Simulation summary

Calculations on YCu2 (Imma, #74) with r²SCAN yield an elastic constant C66 of 11.6 GPa. With r²SCAN, we obtain for LaPO4 (P21/c) an elastic constant C66 of 47.5 GPa. Calculations on C15 ZrFe2 (Fd-3m, #227) with r²SCAN yield an elastic constant C66 of 95.9 GPa. Calculations on ScAlO3 perovskite with r²SCAN yield an elastic constant C66 of 169 GPa. Calculations on Ta4AlC3 (P63/mmc) with r²SCAN yield an elastic constant C66 of 172 GPa. Calculations on EuB6 (Pm-3m, #221) with r²SCAN yield an elastic constant C66 of 72.8 GPa. With r²SCAN, we obtain for calcite (CaCO3) an elastic constant C66 of 47.5 GPa. As measured, CaCO3 (R-3c) has a C66 of 43.3 GPa (calcite, single crystal). Calculations on α-Sc with r²SCAN yield an elastic constant C66 of 32.9 GPa. Measurements on Sc (P63/mmc) find a C66 of 29.8 GPa (hcp, 300 K).